Crystal & System & Theory & Work function φ [eV] \\
\hline
Fe$_2$AlB$_2$ MAB phase & (111) surface plane & r2SCAN & 4.87 \\